compound, symmetry, method, result
CaAg2Ga5, Immm, DFT-r2SCAN, unscreened plasma energy of the conduction electrons 5.22 eV; smallest principal value of unscreened ħω_p 4.80 eV; lowest plasmon frequency 12.30 eV; localised surface plasmon Q factor (−ε1/ε2) for 633 nm light 0.51; absorptance averaged over the solar spectrum in the opaque limit 30 %; visible light transmittance of a 10 nm film 14 %
LaNi2Al10, Cmcm, DFT-r2SCAN, unscreened plasma energy of the conduction electrons 4.00 eV; smallest principal value of unscreened ħω_p 3.49 eV; lowest plasmon frequency 15.44 eV; localised surface plasmon Q factor (−ε1/ε2) for 633 nm light 0.38; absorptance averaged over the solar spectrum in the opaque limit 29 %; visible light transmittance of a 10 nm film 15 %
Ba3SnN, P63/mmc, r2SCAN+rVV10, unscreened plasma energy of the conduction electrons 2.20 eV; smallest principal value of unscreened ħω_p 1.83 eV; lowest plasmon frequency 1.09 eV; width of the transparent region above the plasmon frequency 0.10 eV; absorptance averaged over the solar spectrum in the opaque limit 66 %; visible light transmittance of a 10 nm film 48 %
Ir2PtZn8, Cmmm, DFT-r2SCAN, unscreened plasma energy of the conduction electrons 4.75 eV; smallest principal value of unscreened ħω_p 3.87 eV; lowest plasmon frequency 15.38 eV; localised surface plasmon Q factor (−ε1/ε2) for 633 nm light 0.48; absorptance averaged over the solar spectrum in the opaque limit 36 %; visible light transmittance of a 10 nm film 27 %
YAgGa2Al2, P-3m1, DFT-r2SCAN, unscreened plasma energy of the conduction electrons 3.98 eV; lowest plasmon frequency 14.09 eV; localised surface plasmon Q factor (−ε1/ε2) for 633 nm light 0.07; absorptance averaged over the solar spectrum in the opaque limit 37 %; visible light transmittance of a 10 nm film 16 %; spectral width of the hyperbolic regime 0.00 eV
SrPtAuBi2, P21/m, r2SCAN+rVV10, unscreened plasma energy of the conduction electrons 3.53 eV; smallest principal value of unscreened ħω_p 2.22 eV; lowest plasmon frequency 11.36 eV; absorptance averaged over the solar spectrum in the opaque limit 44 %; visible light transmittance of a 10 nm film 28 %; spectral width of the hyperbolic regime 0.00 eV
La8IrPt3Te4, R-3m, r2SCAN+rVV10, unscreened plasma energy of the conduction electrons 2.60 eV; smallest principal value of unscreened ħω_p 2.18 eV; lowest plasmon frequency 12.98 eV; absorptance averaged over the solar spectrum in the opaque limit 60 %; visible light transmittance of a 10 nm film 59 %; spectral width of the hyperbolic regime 0.00 eV
La2Rh3CuP4, P-4m2, DFT-r2SCAN, unscreened plasma energy of the conduction electrons 4.02 eV; smallest principal value of unscreened ħω_p 2.17 eV; lowest plasmon frequency 16.53 eV; localised surface plasmon Q factor (−ε1/ε2) for 633 nm light 0.04; absorptance averaged over the solar spectrum in the opaque limit 47 %; visible light transmittance of a 10 nm film 43 %
ZrPt5Ga, P4/mmm, DFT-r2SCAN, unscreened plasma energy of the conduction electrons 4.38 eV; smallest principal value of unscreened ħω_p 3.31 eV; lowest plasmon frequency 12.93 eV; absorptance averaged over the solar spectrum in the opaque limit 44 %; visible light transmittance of a 10 nm film 10 %; spectral width of the hyperbolic regime 0.00 eV
YRh5SnP2, P4/mmm, DFT-r2SCAN, unscreened plasma energy of the conduction electrons 2.04 eV; smallest principal value of unscreened ħω_p 1.18 eV; lowest plasmon frequency 20.36 eV; localised surface plasmon Q factor (−ε1/ε2) for 633 nm light 0.20; absorptance averaged over the solar spectrum in the opaque limit 38 %; visible light transmittance of a 10 nm film 18 %
Nb3InBi5, P6/mmm, r2SCAN+rVV10, unscreened plasma energy of the conduction electrons 3.01 eV; smallest principal value of unscreened ħω_p 2.19 eV; lowest plasmon frequency 15.56 eV; absorptance averaged over the solar spectrum in the opaque limit 46 %; visible light transmittance of a 10 nm film 23 %; spectral width of the hyperbolic regime 0.00 eV
Zn3Ga3Al2, P-1, DFT-r2SCAN, unscreened plasma energy of the conduction electrons 9.41 eV; smallest principal value of unscreened ħω_p 8.48 eV; lowest plasmon frequency 14.02 eV; localised surface plasmon Q factor (−ε1/ε2) for 633 nm light 1.3; absorptance averaged over the solar spectrum in the opaque limit 14 %; visible light transmittance of a 10 nm film 8 %
Sr7Pt3, Pnma, DFT-r2SCAN, unscreened plasma energy of the conduction electrons 1.62 eV; smallest principal value of unscreened ħω_p 1.50 eV; lowest plasmon frequency 7.25 eV; localised surface plasmon Q factor (−ε1/ε2) for 633 nm light 0.50; absorptance averaged over the solar spectrum in the opaque limit 45 %; visible light transmittance of a 10 nm film 45 %
SrCaCuGe2Si, Fmmm, DFT-r2SCAN, unscreened plasma energy of the conduction electrons 2.06 eV; smallest principal value of unscreened ħω_p 1.48 eV; lowest plasmon frequency 13.50 eV; absorptance averaged over the solar spectrum in the opaque limit 58 %; visible light transmittance of a 10 nm film 23 %; spectral width of the hyperbolic regime 0.00 eV
TiPdAg, I4mm, DFT-r2SCAN, unscreened plasma energy of the conduction electrons 3.67 eV; smallest principal value of unscreened ħω_p 3.26 eV; lowest plasmon frequency 10.72 eV; interband absorption edge 0.31 eV; absorptance averaged over the solar spectrum in the opaque limit 49 %; visible light transmittance of a 10 nm film 27 %
Pt6Al2B, Fm-3m, DFT-r2SCAN, "unscreened plasma energy of the conduction electrons 3.53 eV; lowest plasmon frequency 16.21 eV; absorptance averaged over the solar spectrum in the opaque limit 43 %; visible light transmittance of a 10 nm film 13 %; mean ε2 over 800–2500 nm (interband only, no Drude term) 15"
Pt3In2Si, Cmcm, DFT-r2SCAN, unscreened plasma energy of the conduction electrons 5.38 eV; smallest principal value of unscreened ħω_p 4.48 eV; lowest plasmon frequency 12.57 eV; localised surface plasmon Q factor (−ε1/ε2) for 633 nm light 0.25; absorptance averaged over the solar spectrum in the opaque limit 38 %; visible light transmittance of a 10 nm film 31 %
YGaGe, P3m1, DFT-r2SCAN, unscreened plasma energy of the conduction electrons 2.38 eV; smallest principal value of unscreened ħω_p 2.14 eV; lowest plasmon frequency 14.90 eV; absorptance averaged over the solar spectrum in the opaque limit 47 %; visible light transmittance of a 10 nm film 25 %; spectral width of the hyperbolic regime 0.00 eV
Y2IrPdAl4, Amm2, DFT-r2SCAN, unscreened plasma energy of the conduction electrons 3.84 eV; smallest principal value of unscreened ħω_p 3.05 eV; lowest plasmon frequency 15.23 eV; localised surface plasmon Q factor (−ε1/ε2) for 633 nm light 0.17; absorptance averaged over the solar spectrum in the opaque limit 44 %; visible light transmittance of a 10 nm film 28 %
SnBi3Sb4, Amm2, r2SCAN+rVV10, unscreened plasma energy of the conduction electrons 4.92 eV; smallest principal value of unscreened ħω_p 2.34 eV; lowest plasmon frequency 5.07 eV; localised surface plasmon Q factor (−ε1/ε2) for 633 nm light 0.54; absorptance averaged over the solar spectrum in the opaque limit 24 %; visible light transmittance of a 10 nm film 10 %
Sc2PdAl3, P63/mmc, DFT-r2SCAN, unscreened plasma energy of the conduction electrons 2.90 eV; smallest principal value of unscreened ħω_p 2.56 eV; lowest plasmon frequency 15.97 eV; localised surface plasmon Q factor (−ε1/ε2) for 633 nm light 0.13; absorptance averaged over the solar spectrum in the opaque limit 43 %; visible light transmittance of a 10 nm film 27 %
MnFeNiSi, F-43m, DFT-r2SCAN, "unscreened plasma energy of the conduction electrons 4.57 eV; lowest plasmon frequency 19.03 eV; absorptance averaged over the solar spectrum in the opaque limit 49 %; visible light transmittance of a 10 nm film 21 %; mean ε2 over 800–2500 nm (interband only, no Drude term) 14"
Ca2Pd6SiB, R-3m, DFT-r2SCAN, unscreened plasma energy of the conduction electrons 3.78 eV; smallest principal value of unscreened ħω_p 3.19 eV; lowest plasmon frequency 8.10 eV; absorptance averaged over the solar spectrum in the opaque limit 42 %; visible light transmittance of a 10 nm film 27 %; spectral width of the hyperbolic regime 0.00 eV
Ti2Ga3, Fdd2, DFT-r2SCAN, unscreened plasma energy of the conduction electrons 3.19 eV; smallest principal value of unscreened ħω_p 2.59 eV; lowest plasmon frequency 15.90 eV; absorptance averaged over the solar spectrum in the opaque limit 46 %; visible light transmittance of a 10 nm film 26 %; spectral width of the hyperbolic regime 0.00 eV
TaCo4Pd, F-43m, DFT-r2SCAN, "unscreened plasma energy of the conduction electrons 3.69 eV; lowest plasmon frequency 9.64 eV; localised surface plasmon Q factor (−ε1/ε2) for 633 nm light 0.22; absorptance averaged over the solar spectrum in the opaque limit 38 %; visible light transmittance of a 10 nm film 20 %; mean ε2 over 800–2500 nm (interband only, no Drude term) 54"
WFe4Ru, F-43m, DFT-r2SCAN, "unscreened plasma energy of the conduction electrons 3.07 eV; lowest plasmon frequency 9.93 eV; localised surface plasmon Q factor (−ε1/ε2) for 633 nm light 0.07; absorptance averaged over the solar spectrum in the opaque limit 37 %; visible light transmittance of a 10 nm film 13 %; mean ε2 over 800–2500 nm (interband only, no Drude term) 51"
Sr3Au4In4, Immm, DFT-r2SCAN, unscreened plasma energy of the conduction electrons 3.92 eV; smallest principal value of unscreened ħω_p 3.53 eV; lowest plasmon frequency 11.17 eV; localised surface plasmon Q factor (−ε1/ε2) for 633 nm light 0.35; absorptance averaged over the solar spectrum in the opaque limit 38 %; visible light transmittance of a 10 nm film 32 %
Ba2Sr2Zn3Si5, P-6m2, DFT-r2SCAN, unscreened plasma energy of the conduction electrons 3.22 eV; smallest principal value of unscreened ħω_p 0.17 eV; lowest plasmon frequency 11.56 eV; absorptance averaged over the solar spectrum in the opaque limit 55 %; visible light transmittance of a 10 nm film 36 %; spectral width of the hyperbolic regime 0.48 eV
NbCuGeSi, P4/nmm, DFT-r2SCAN, unscreened plasma energy of the conduction electrons 2.00 eV; smallest principal value of unscreened ħω_p 1.95 eV; lowest plasmon frequency 19.22 eV; absorptance averaged over the solar spectrum in the opaque limit 47 %; visible light transmittance of a 10 nm film 16 %; spectral width of the hyperbolic regime 0.00 eV
CoPd2Al8, C2/m, DFT-r2SCAN, unscreened plasma energy of the conduction electrons 4.60 eV; smallest principal value of unscreened ħω_p 3.98 eV; lowest plasmon frequency 16.99 eV; localised surface plasmon Q factor (−ε1/ε2) for 633 nm light 0.01; absorptance averaged over the solar spectrum in the opaque limit 40 %; visible light transmittance of a 10 nm film 22 %
Sc5PTe4, R-3m, DFT-r2SCAN, unscreened plasma energy of the conduction electrons 3.14 eV; smallest principal value of unscreened ħω_p 2.38 eV; lowest plasmon frequency 16.82 eV; absorptance averaged over the solar spectrum in the opaque limit 56 %; visible light transmittance of a 10 nm film 60 %; spectral width of the hyperbolic regime 0.00 eV
ZrV, P4/nmm, DFT-r2SCAN, unscreened plasma energy of the conduction electrons 3.30 eV; smallest principal value of unscreened ħω_p 3.09 eV; lowest plasmon frequency 9.57 eV; absorptance averaged over the solar spectrum in the opaque limit 43 %; visible light transmittance of a 10 nm film 20 %; spectral width of the hyperbolic regime 0.00 eV